Calculated properties

Formula	Symmetry	Case	Method	Remark	Result
gaseous CH3CHF	-	name: 1-fluoroethyl radical	r2SCAN-D4//ωB97X-D3(BJ)	not checked against measurements	vertical ionization energy 8.61 eV; vertical electron detachment energy of the anion 0.64 eV
AlFI + I⁻ channel of DEA to gaseous AlFI2	-	-	B2GP-PLYP-D3(BJ)//ωB97X-D3(BJ)	not checked against measurements	0 K thermochemical threshold energy 0.47 eV
monoclinic HfO2	P21/c	Si on Hf's site next to a vacancy of O, charge +2, at a 3-fold site of O and a 4-fold site of O, C1 symmetry, local vibrational mode: the highest of 2	RPBE at r2SCAN's lattice	its lab check passed, but had no case like this; may lie within the host's longitudinal optical band	mode frequency (harmonic) 833 cm-1
amorphous indium-gallium oxide (1:5 In:Ga)	-	Ga atom (bonded to 5 O; 3.88 Å from the defect) at an O vacancy holding one H (charge +1; as H on metal; the missing O was bonded to 3 Ga; nearest metals Ga at 2.0 Å, Ga at 2.2 Å, Ga at 2.7 Å, Ga at 3.0 Å and Ga at 3.3 Å)	HSE06 on r2SCAN geometries	such values missed their lab check; a learned potential made the glass; includes a lasting rearrangement of the glass	⁷¹Ga quadrupole coupling constant (C_Q) 17.9 MHz
ZrBr + Cl⁻ channel of DEA to gaseous ZrClBr	-	-	B2GP-PLYP-D3(BJ)//ωB97X-D3(BJ)	not checked against measurements; a ground state's spin is unsure	0 K thermochemical threshold energy 1.92 eV
gaseous TiMe3	-	name: trimethyltitanium	ωB97M-V//ωB97X-D3(BJ)	-	Ti 3d component of the MO emptied upon vertical ionization 76 %; Ti 4s component of the MO emptied upon vertical ionization 14 %; C 2p component of the MO emptied upon vertical ionization 6 %; share of the vertical-ionization hole orbital not accounted for by the isolated atoms' occupied shells 4 %; root-mean-square orbital radius r_rms of the electron removed by vertical ionization 1.3 Å
adsorbed SiI4 on Si(111):H with every surface Si site bearing one H	-	coverage 0.87 per nm², intact	RPBE-D3//r2SCAN+rVV10	not checked against measurements	adsorption energy E_ads (negative = exothermic) -0.47 eV
CH3CH(CH2)NC(CH3)NCH(CH3)CH3 adsorbed on Al/Co-terminated CoAl(110)	-	-	rev-vdW-DF2	-	adsorbate net charge from Bader charge analysis -1.82 e; adsorption-induced work function change at a coverage of one adsorbate per 1.6 nm² -0.87 eV; highest-frequency harmonic mode of the adsorbate 3029 cm-1
Si2N2O (disilicon dinitride oxide)	Cmc2_1, #36	complex of antisite O on the N sublattice and antisite O on the N sublattice (O_N–O_N), charge -2, atom: Si with 1 O at 1.67 Å and 2 N at 1.78 to 1.82 Å, 1.7 Å from the defect	r2SCAN ΔSCF	such values missed their lab check; the frozen core may make Si's shifts 10 to 20% too large	E_B(Si 2p) − E_B(Si 2p, perfect crystal) -3.00 eV; initial-state contribution to the Si 2p core-level shift relative to the perfect crystal -2.48 eV; screening contribution to the Si 2p binding-energy shift with respect to the pristine crystal -0.52 eV
reaction Mo((CH3)3CN)2(N(CH3)2)2(g) + 2/3 (CH3)2NNH2(g) → Mo(s) + 8/3 CH3C(CH3)NH(g) + 5/3 HN(CH3)2(g) + CH3NCH2(g)	-	-	RPBE//rev-vdW-DF2	this method missed its lab check, putting depositions too far uphill	ZPE-uncorrected reaction energy (electronic energies only) 0.66 eV; reaction free energy at 200 °C with each gas at 1 bar -2.52 eV; reaction free energy at 300 °C with each gas at 1 bar -3.13 eV; reaction free energy at 400 °C with each gas at 1 bar -3.74 eV
dipolar dissociation (DD) channel e⁻ + SbHBr → Br⁻ + [SbH]⁺ + e⁻ (gas phase)	-	-	ωB97M-V//ωB97X-D3(BJ)	not checked against measurements	0 K thermochemical threshold energy 7.91 eV
β-Si3N4(10-10) with 4.5 NH2 and 4.5 NH per nm²	-	recoil ejection of H from the surface, kick along the outward normal to the H atom, which has 1 H-N bond to the surface and is outermost, 1.32 nm² cell at 0 K	r²SCAN	-	H–N distance (bond to the surface, before recoil) 1.02 Å; Bader partial charge on the recoil hydrogen atom before it is kicked 0.41 e; avg. Bader charge (bonded N neighbors, pre-kick) -1.64 e
α-cristobalite SiO2(101) surface with 4.9 single silanol groups per nm²	-	Ga atom (in C2H6GaO3; bonded to 2 C, and to 2 O of the surface) of the adsorbed product of the step O-GaMe2* + O3 → O-GaMe(CH2-OOOH)* (earlier: GaMe3 binds at O-H and loses Me as CH4), coverage 0.61 per nm²	r2SCAN+rVV10	the product may have lower forms	Ga-C bond length (min) 1.94 Å; largest bond length d(Ga–C) 1.97 Å; shortest adsorbate–surface Ga–O distance 1.87 Å; longest Ga–O bond length to the surface 2.26 Å; Δz above the uppermost heavy atom of the adsorbate-free surface 1.1 Å
aqueous cleavage of the Si-Cl bond of Si(OSiH3)3-Cl (a cluster model of SiO2 with leftover Cl) by HF	-	3 further explicit waters, etchant at 1 mol/L, direct path with no adduct	PBE0-D3(BJ)/SMD//B3LYP-D4	this method missed its lab check	largest free energy barrier at 25 °C measured from the reactants or any preceding minimum 58.3 kJ mol⁻¹; lg(k/s⁻¹) per bond from Eyring theory at 25 °C and c(etchant) = 1 mol/L 2.6
interstitial H near the interface of amorphous Al2O3 on β-Ga2O3(-201)	-	0.0 Å into the β-Ga2O3 from interface 2, bonded to 1 O at charge +1, bonded to 1 Ga at charge -1, Fermi level at the VBM of β-Ga2O3, against H2 molecules	r²SCAN	one site in one model; not checked against measurements	ΔE_f, charge state +1 -2.61 eV
TiAl3 (titanium trialuminide)	I4/mmm, #139	mode I cleavage on (110), D022 structure, cut between atomic planes 1.35 Å apart, with Al outermost on one side and Ti and Al on the other	r²SCAN	r2SCAN probably overstates the clean faces' magnetism	unrelaxed E_sep (opening δ = 1.4 Å) 2.882 J m-2; unrelaxed E_sep (opening δ = 1.9 Å) 3.476 J m-2; unrelaxed E_sep (opening δ = 2.6 Å) 3.805 J m-2; unrelaxed E_sep (opening δ = 3.6 Å) 3.954 J m-2; ideal work of separation (rigid, fully separated) 4.016 J m-2
the gas-phase dissociative ionization e⁻ + SiMeCl2 → SiCl2⁺ + CH3 + 2 e⁻	-	-	ωB97M-V//ωB97X-D3(BJ)	not checked against measurements	0 K thermochemical threshold energy 11.53 eV
ZnInGaO4 (indium gallium zinc oxide)	R3m, #160	N atom occupying an O lattice site (N_O), on the 3a site with 3 Ga neighbours at a mean 1.91 Å, with the pure elements as reservoirs	HSE06	not converged with the cell's size; not checked against measurements	defect formation energy of the +1 charge state for E_F at the valence band edge 4.25 eV
TiAlN2	I4_1/amd, #141	Cu_i migration, an ordered alloy	RPBE on r2SCAN geometries	not checked against measurements	migration energy for three-dimensional diffusion 0.94 eV; dissolution energy of Cu at the rate-limiting saddle point (reference: bulk copper) 8.33 eV
the reaction N(CH3)2* + O* → CH3NCH2* + OH* on W(110)	-	-	RPBE//rev-vdW-DF2	not checked against measurements	energy of reaction with all species adsorbed separately 0.44 eV
amorphous 1:1:2 indium-gallium-zinc oxide	-	O atom (neighbours Ga at 1.82 Å (which has 4 O), Zn at 1.89 Å (4 O), Zn at 1.92 Å (3 O); 2.69 Å from the defect) at interstitial H (charge 0; as H on metal; nearest metals Zn at 1.6 Å, Zn at 2.1 Å, Zn at 2.8 Å, Zn at 3.2 Å and In at 3.3 Å)	LAK on r2SCAN geometries	a learned potential made the glass; the structure isn't a minimum in HSE06; this form is never the stable one in HSE06	local s spin magnetization inside the PAW sphere 0.005 electrons; on-site p spin magnetisation within the PAW radius 0.070 electrons
amorphous indium-gallium oxide (3:1 In:Ga)	-	O atom (bonded to 2 In and 2 Ga at 2.04 to 2.22 Å), defect-free, quenched sample 1	r²SCAN	such values missed their lab check; a learned potential made the glass	nuclear quadrupole coupling constant C_Q of ¹⁷O 1.45 MHz; quadrupolar asymmetry 0.85
O vacancy that has trapped two H in amorphous In–Ga–Zn oxide of composition In:Ga:Zn = 1:3:2	-	-	HISS	a learned potential made the glass; not checked against measurements	σ of ε(+2/0) over sites 0.25 eV; σ of ε(+2/0) over sites, after any downhill hop at each charge 0.36 eV
pristine copper (111) substrate	-	C atom (bonded to 3 C, and to Cu of the surface) of intact adsorbed benzaldehyde, coverage 1.14 per nm²	PBEsol ΔSCF on r2SCAN+rVV10 geometries	not checked against measurements	core-level C 1s binding-energy shift (relative to C bonded to 3 C in gaseous benzaldehyde, after adding the adsorbate-free surface's work function) -1.31 eV